Task: estimate the optB88-vdW//rev-vdW-DF2 result for IrH(PF3)4 adsorbed on Ir(111) precovered with 5.6 NH per nm² (1.61 nm² cell) (remark: the same calculation in rev-vdW-DF2 missed its lab check on clean surfaces; the layer has a lower arrangement that the search missed; the search may have missed a lower arrangement of the layer).
Answer: ΔE_ads (negative for stable adsorption) -1.03 eV

Q: What does RPBE//rev-vdW-DF2 give for H2 on F/Rh(111) at an F precoverage of 11.9 atoms/nm² (slab area 1.01 × 10⁻¹⁴ cm² per cell) (remark: the same calculation in rev-vdW-DF2 missed its lab check on clean surfaces)?
A: The ΔE_ads (negative for stable adsorption) is 0.05 eV.

Task: estimate the r2SCAN+rVV10 result for HNMe2 adsorbed on hydroxylated tetragonal SrTiO3(001), SrO-ended, with 3.3 OH that bridge two Sr and 3.3 lattice OH per nm² (0.83 intact molecules per nm²) (remark: not checked against measurements; the real surface's reconstruction is left out; the surface is metastable, as it has a lower form).
Answer: binding energy to the surface (negative if bound) -0.90 eV

Task: estimate the r2SCAN+rVV10//rev-vdW-DF2 result for NO on acac-precovered Ru(0001) (2.5 acac/nm²) (1.59 nm² cell, acac: acetylacetonate) (remark: the same calculation in rev-vdW-DF2 missed its lab check on clean surfaces).
Answer: ΔE_ads (negative for stable adsorption) -2.79 eV

Task: estimate the r2SCAN+rVV10//rev-vdW-DF2 result for AlH2(acac) adsorbed on Pt(111) (acac: acetylacetonate) (remark: the same calculation in rev-vdW-DF2 missed its lab check).
Answer: ΔE_ads (negative for stable adsorption) -0.62 eV and ΔE_form (ref. Al(s), CH4(g), H2O(g), H2(g)) 4.31 eV

Task: estimate the ωB97M-V//r2SCAN+rVV10 result for CoCp2 adsorbed on bare β-Si3N4(0001) (0.67 intact molecules per nm²) (remark: not checked against measurements; partly dissociated, with a bond stretched by over 18%; the surface is metastable, as it has a lower form).
Answer: binding energy to the surface (negative if bound) -3.79 eV

Q: What does r2SCAN+rVV10//rev-vdW-DF2 give for MoO2(acac)2 adsorbed on Mo(110) precovered with 9.1 CO per nm² (1.75 nm² cell, acac: acetylacetonate) (remark: the same calculation in rev-vdW-DF2 missed its lab check on clean surfaces)?
A: The ΔE_ads (negative for stable adsorption) is -4.39 eV.

Task: estimate the HSE06-D3//r2SCAN+rVV10 result for CF4 adsorbed on fluorinated bixbyite In2O3(111), with 3.4 bridging F per nm² (coverage 0.56 per nm², intact) (remark: not checked against measurements).
Answer: binding energy to the surface (negative if bound) -0.27 eV

Q: What does r2SCAN+rVV10 give for WF6 adsorbed on fluorinated α-Al2O3(1-102), with 8.2 terminal F and 8.2 bridging F per nm² (coverage 0.82 per nm², intact) (remark: not checked against measurements; the surface is metastable, as it has a lower form; a bond of the surface opens)?
A: The binding energy to the surface (negative if bound) is -0.99 eV.

Q: What does rev-vdW-DF2 give for Al(CH3)2I on η2-CuAl(001) with mixed Al/Cu termination (cell axes ordered b < c < a) (remark: this method missed its lab check)?
A: The ΔE_ads (negative for stable adsorption) is -1.74 eV and the ΔE_form (ref. Al(s), CH4(g), HI(g), H2(g)) is -1.47 eV.

Q: What does rev-vdW-DF2//r2SCAN+rVV10 give for SiH3(NMe2) adsorbed on bare anatase TiO2(001) (coverage 0.78 per nm², intact) (remark: not checked against measurements; the real surface's reconstruction is left out; the surface is metastable, as it has a lower form)?
A: The binding energy to the surface (negative if bound) is -1.92 eV.

Task: estimate the optB88-vdW//rev-vdW-DF2 result for SiH3CH3* on acac-precovered NiSi(111) (mixed Ni–Si termination, 1.9 acac ligands/nm²) (1.54 nm² cell, acac: acetylacetonate) (remark: the same calculation in rev-vdW-DF2 missed its lab check on clean surfaces).
Answer: ΔE_ads (negative for stable adsorption) -0.51 eV

Task: estimate the rev-vdW-DF2//r2SCAN+rVV10 result for AsH3 adsorbed on bare monoclinic HfO2(001) (coverage 0.95 per nm², intact) (remark: not checked against measurements; the surface is metastable, as it has a lower form).
Answer: binding energy to the surface (negative if bound) -0.66 eV

Q: What does RPBE//rev-vdW-DF2 give for RhF6* on Al/Rh-terminated RhAl(110) precovered with 5.9 CH3/nm² (slab area 1.01 × 10⁻¹⁴ cm² per cell) (remark: the same calculation in rev-vdW-DF2 missed its lab check on clean surfaces; a pose with a barely broken bond is lower; an adsorbed state may be short-lived; it may split as it lands)?
A: The ΔE_ads (negative for stable adsorption) is -4.83 eV.

Q: What does optB88-vdW//rev-vdW-DF2 give for adsorbed SiHCl3 on tetragonal MoSi2(112) (Si termination, 6.5 Br/nm² preadsorbed) (slab area 1.24 × 10⁻¹⁴ cm² per cell) (remark: the same calculation in rev-vdW-DF2 missed its lab check on clean surfaces; the surface itself rearranges; the layer rearranges into a lower form than its reference)?
A: The ΔE_ads (negative for stable adsorption) is -0.41 eV and the change in adsorption energy relative to the clean surface (positive = weaker binding) is 0.09 eV.

Task: estimate the rev-vdW-DF2 result for AlH2(iPr-amd) adsorbed on Al/Cu-terminated θ-CuAl2(101) (iPr-amd: N,N'-diisopropylacetamidinate) (remark: this method missed its lab check).
Answer: ΔE_ads (negative for stable adsorption) -1.36 eV and ΔE_form (ref. Al(s), CH4(g), NH3(g), H2(g)) 4.86 eV

Task: estimate the optB88-vdW//rev-vdW-DF2 result for AlH(CH3)2* on acac-precovered NiAl(110) (mixed Al–Ni termination, 2.4 acac ligands/nm²) (1.64 nm² cell, acac: acetylacetonate) (remark: the same calculation in rev-vdW-DF2 missed its lab check on clean surfaces; an adsorbed state may be short-lived).
Answer: ΔE_ads (negative for stable adsorption) -1.64 eV

Q: What does r2SCAN+rVV10 give for Sn(NMe2)4 adsorbed on a free monolayer of WS2 (coverage 0.72 per nm², intact) (remark: not checked against measurements)?
A: The binding energy to the surface (negative if bound) is -0.73 eV.

Q: What does r2SCAN+rVV10//rev-vdW-DF2 give for H2 adsorbed on Ni-terminated δ-Ni2Si(100) (axes b < a < c) precovered with 5.7 Cl per nm² (1.05 nm² cell) (remark: the same calculation in rev-vdW-DF2 missed its lab check on clean surfaces)?
A: The ΔE_ads (negative for stable adsorption) is -0.74 eV and the change in adsorption energy relative to the clean surface (positive = weaker binding) is -0.01 eV.

Q: What does ωB97M-V//r2SCAN+rVV10 give for CF2 adsorbed on GaN(10-10) with one NH2 on each top Ga and one H on each top N (1.01 intact molecules per nm²) (remark: not checked against measurements; at best metastable, as a reacted form is lower in r2SCAN+rVV10)?
A: The binding energy to the surface (negative if bound) is -0.91 eV.

Task: estimate the ωB97M-V//r2SCAN+rVV10 result for RuCp2 adsorbed on AlN(10-10), with one F on each top Al and one H on each top N (1.08 intact molecules per nm²) (remark: not checked against measurements).
Answer: binding energy to the surface (negative if bound) -0.59 eV

Q: What does r2SCAN+rVV10//rev-vdW-DF2 give for cyclo[CH(SiCl3)CHCHCHCH] adsorbed on Si-terminated Mo5Si3(110) (remark: the same calculation in rev-vdW-DF2 missed its lab check)?
A: The ΔE_ads (negative for stable adsorption) is -1.83 eV and the ΔE_form (ref. HCl(g), SiH4(g), CH4(g), H2(g)) is 2.25 eV.

Q: What does RPBE-D3//r2SCAN+rVV10 give for GaMe3 adsorbed on α-cristobalite SiO2(101) with 4.9 Si-H per nm² (coverage 0.61 per nm², intact) (remark: not checked against measurements)?
A: The binding energy to the surface (negative if bound) is -0.41 eV.

Q: What does RPBE//rev-vdW-DF2 give for NbCl5 adsorbed on Si-terminated NbSi2(10-12) precovered with 16.9 Nb per nm² (1.53 nm² cell) (remark: the same calculation in rev-vdW-DF2 missed its lab check on clean surfaces; the surface itself rearranges; the layer rearranges into a lower form than its reference; an adsorbed state may be short-lived; it may split as it lands; the layer is metastable)?
A: The ΔE_ads (negative for stable adsorption) is -4.76 eV.